Formula	Symmetry	Case	Functional	Ionization energy [eV]
WMoTe4	Pmma, No. 51	isolated sheet, 2 layers	LDA	5.0